Calculated properties

sapphire (aluminum(III) oxide), lanthanum–gallium complex (La_Al–Ga_Al), charge +2, spin 1, about C1 symmetry, nucleus: O with 3 Al at 1.86 to 1.95 Å, 1 O at 2.11 Å and 1 La at 2.23 Å, 5.31 Å from the atom with the most spin
functional: DFT-HSE06
smallest-magnitude principal value of the ¹⁷O hyperfine tensor: -7.01 MHz
¹⁷O HFC principal value A_ii (second largest in magnitude): -7.32 MHz
¹⁷O principal hyperfine coupling constant (largest in magnitude): -92.6 MHz
core correction A_1c to the ¹⁷O Fermi-contact hyperfine coupling: 23.9 MHz

GaAlSb2 (P-4m2), C on Al's site, an ordered alloy
functional: r²SCAN+rVV10
Q_Bader(C), q = +1: -1.12 e
Q_Bader(C), q = 0: -1.01 e
Q_Bader(C), q = -1: -0.91 e